Simulation summary

Formula	Space group	System	observed	Functional	Remark	Theoretical energy band gap [eV]
Bi2SrO6	P-31m	pressure: 2.5 GPa	Bi2SrO6 (P-31m) at ambient pressure: optical gap = 2.0 eV (diffuse reflectance)	DD-RSH-CAM	-	4.10
ordered SnSe1.5Te0.5	P-6m2	at the lattice parameters of Ti2Se3Te	-	SCAN+rVV10	-	0.00
SnMoS4	-	sheet, +1.6% biaxial strain in its plane	-	hybrid DFT (HSE06)	-	0.30
Sn2Mo5V	P-4m2	-	-	DFT (LDA)	-	0.00
Co	Fm-3m	spins parallel	Co (A1, Fm-3m): band gap = 0 eV (metallic, no gap)	hybrid DFT (HSE06)	-	0.00
Hg2PdTi	P4/mmm	-	-	r²SCAN+SOC	not the ground state	0.00
1T-HfTe2	-	-1.6% uniaxial deformation along [11-20]	-	r²SCAN+rVV10	-	0.00
NiIr2	P-3m1	biaxial ε∥ = +1.5%, (11-20) plane	-	WC	-	0.00
SnAg2SrS4	I222	-2.4% uniaxial deformation along [010]	-	DFT (r2SCAN)	-	0.57
C10H10I4N2Pt	C2/m	-	-	HISS	-	1.64
In2Al4P3Bi3	P3m1	-	-	r²SCAN+D4	-	0.00
Sc3AlN4	C2/m	-	-	hybrid DFT (HSE06)	-	1.34